[MACE-MPA-0 (machine-learned potential)] NbSi4C5 (P3m1): G_H = 103.6 GPa, Hill-averaged Young's modulus = 260.8 GPa, elastic tensor component C11 = 356.0 GPa, elastic tensor component C12 = 106.7 GPa, elastic tensor component C13 = 87.30 GPa, elastic tensor component C33 = 349.7 GPa
[PET-OMat-S (machine-learned potential)] Co2 Ni1 Pt3 (Cmmm): G_H = 95.85 GPa, Hill-averaged Young's modulus = 243.4 GPa
[PET-OMat-S (machine-learned potential)] Hf3W3Al2C4 (P-3m1): G_H = 118.5 GPa, Hill-averaged Young's modulus = 296.2 GPa, elastic tensor component C11 = 337.1 GPa, elastic tensor component C12 = 109.2 GPa, elastic tensor component C13 = 139.7 GPa, elastic tensor component C33 = 325.1 GPa
[MACE-MPA-0 (machine-learned potential)] C1 Si1 (Imm2): G_H = 86.04 GPa, Hill-averaged Young's modulus = 221.4 GPa, Poisson's ratio (Voigt–Reuss–Hill average) = 0.287, polycrystalline longitudinal elastic wave velocity v_l = 9.931 km s⁻¹, transverse sound velocity v_t of the polycrystalline aggregate = 5.431 km s⁻¹, elastic Debye temperature θ_D = 800.8 K [experiment: C1 Si1 (3C, F-43m): Debye temperature = 1200 K (300 K); C1 Si1 (hexagonal, P63mc): Young's modulus = 400 GPa; C1 Si1 (phase not stated): longitudinal speed of sound = 11.94 km/s (ceramic, sintered, 3.16 g/cm3), transverse speed of sound = 7640 m/s (ceramic, density 3.1 g/cm3, acoustic microscopy pulse echo); C1 Si1 (α, P63mc): shear modulus = 177 GPa (ceramic, sintered); C1 Si1 (α, wurtzite, P63mc): Poisson's ratio = 0.16]
[PET-MAD-S 1.6 (machine-learned potential)] Mo1 N2 Ti1 (P-6m2): G_H = 171.6 GPa, Hill-averaged Young's modulus = 414.6 GPa, elastic tensor component C11 = 470.2 GPa, elastic tensor component C12 = 157.7 GPa, elastic tensor component C13 = 91.34 GPa, elastic tensor component C33 = 508.0 GPa
[PET-OMat-S (machine-learned potential)] Ge3 Ni2 Pt2 Si1 (Pm): G_H = 54.61 GPa, Hill-averaged Young's modulus = 145.4 GPa
[PET-MAD-S 1.6 (machine-learned potential)] Al1 N3 Sc1 Y1 (P3m1), constrained to the ScInAlN3 lattice: G_H = 156.4 GPa, Hill-averaged Young's modulus = 384.7 GPa, elastic tensor component C11 = 435.8 GPa, elastic tensor component C12 = 152.9 GPa, elastic tensor component C13 = 118.4 GPa, elastic tensor component C33 = 483.7 GPa
[SevenNet-0 (machine-learned potential)] Al1 Bi3 O6 (R3): G_H = 15.87 GPa, Hill-averaged Young's modulus = 44.75 GPa, elastic tensor component C11 = 149.0 GPa, elastic tensor component C12 = 119.4 GPa, elastic tensor component C13 = 55.25 GPa, elastic tensor component C33 = 78.23 GPa
[PET-MAD-S 1.6 (machine-learned potential)] Cl1 N1 Sn1 Sr1 (R3m): G_H = 6.39 GPa, Hill-averaged Young's modulus = 17.62 GPa, elastic tensor component C11 = 57.66 GPa, elastic tensor component C12 = 50.61 GPa, elastic tensor component C13 = 6.93 GPa, elastic tensor component C33 = 22.48 GPa
[PET-MAD-S 1.6 (machine-learned potential)] Au4 In1 Sn1 (C2) (remark: doubtful): G_H = 9.17 GPa, Hill-averaged Young's modulus = 26.57 GPa, Poisson's ratio (Voigt–Reuss–Hill average) = 0.449, polycrystalline longitudinal elastic wave velocity v_l = 2.708 km s⁻¹, transverse sound velocity v_t of the polycrystalline aggregate = 0.825 km s⁻¹, elastic Debye temperature θ_D = 101.5 K
[GGA-PBE] SnSiGe2 (P-4m2): G_H = 38.28 GPa, Hill-averaged Young's modulus = 93.89 GPa, elastic tensor component C11 = 111.0 GPa, elastic tensor component C12 = 23.13 GPa, elastic tensor component C13 = 37.32 GPa, elastic tensor component C33 = 96.94 GPa
[MACE-MPA-0+D3(BJ) (machine-learned potential)] Li1 S4 Sb1 Zn1 (I-4), 0.5 GPa: G_H = 16.94 GPa, Hill-averaged Young's modulus = 44.07 GPa, elastic tensor component C11 = 52.68 GPa, elastic tensor component C12 = 19.80 GPa, elastic tensor component C13 = 35.00 GPa, elastic tensor component C33 = 52.38 GPa
[r²SCAN] Te (P3121): G_H = 11.98 GPa, Hill-averaged Young's modulus = 29.18 GPa, elastic tensor component C11 = 22.08 GPa, elastic tensor component C12 = 5.66 GPa, elastic tensor component C13 = 17.85 GPa [experiment: shear modulus = 16.7 GPa (A8), Young's modulus = 41.3 GPa (298 K, crystallographic direction not reported), C11 = 32.7 GPa (single crystal, 295 K, sound velocity), C12 = 9 GPa (single crystal, 293 K, ultrasonic), C13 = 25.7 GPa (trigonal, single crystal, 298 K)]
[Stillinger-Weber (force field)] Cd1 Se2 Zn1 (P3m1): G_H = 30.08 GPa, Hill-averaged Young's modulus = 77.37 GPa, elastic tensor component C11 = 112.2 GPa, elastic tensor component C12 = 43.29 GPa, elastic tensor component C13 = 34.61 GPa, elastic tensor component C33 = 95.79 GPa
[MACE-MPA-0 (machine-learned potential)] Mo1 N2 Nb1 (P-3m1): G_H = 172.2 GPa, Hill-averaged Young's modulus = 448.3 GPa, elastic tensor component C11 = 572.6 GPa, elastic tensor component C12 = 254.2 GPa, elastic tensor component C13 = 244.2 GPa, elastic tensor component C33 = 796.1 GPa
[SevenNet-0 (machine-learned potential)] Nb1 S8 Ti2 V1 (P2/m): G_H = 35.50 GPa, Hill-averaged Young's modulus = 83.40 GPa, Poisson's ratio (Voigt–Reuss–Hill average) = 0.175, polycrystalline longitudinal elastic wave velocity v_l = 5.018 km s⁻¹, transverse sound velocity v_t of the polycrystalline aggregate = 3.150 km s⁻¹, elastic Debye temperature θ_D = 385.7 K